Simulation summary

At the r2SCAN+rVV10 level, the reaction S-H* + WF6 → S-WF5* + HF (first ligand exchange) on Ge(100)-(2×1):SH,H with one SH and one H per dimer and the SH groups aligned along one side of the row (1.28 nm² surface cell) shows a ΔE_ZPE of the intrinsic activation barrier (adsorbed state → TS) of -0.03 eV, a ΔE_ZPE of the TS with respect to the separated reactants of -0.02 eV, a zero-point energy correction to the adsorption energy before reaction of 0.01 eV and a ΔZPE of reaction (separated reactants → separated products) of -0.02 eV.
According to r2SCAN+rVV10, the etch step *Al + *OH + HCl(g) → *Al-Cl + H2O(g) (HCl turning OH into H2O) on hydroxylated (0001) surface of α-Al2O3, with terminal and bridging OH at 5.1 and 5.1 nm⁻² respectively (1.37 nm² surface cell) (remark: the saddle covers only a later part of the step) has a zero-point correction to the activation barrier (from the start of the path) of 0.03 eV and a ΔE_ZPE of the transition state vs. separated reactants of 0.14 eV.
At the r2SCAN+rVV10 level, the reaction O-BH2* + NH3 → O-BH(NH2)* + H2 (co-reactant's ligand exchange; following O-H* + BH3 → O-BH2* + H2; the grafted B is bonded to one O of the surface) on α-cristobalite SiO2(101) slab with 4.9 single Si–OH groups per square nanometer of surface (1.63 nm² supercell) shows a ΔZPE‡ relative to the adsorbed pre-reaction complex of -0.14 eV, a change in zero-point energy from the separated reactants to the transition state of 0.07 eV, a zero-point energy correction to the adsorption energy before reaction of 0.21 eV and a ΔZPE (separated reactants → separated products) of -0.11 eV.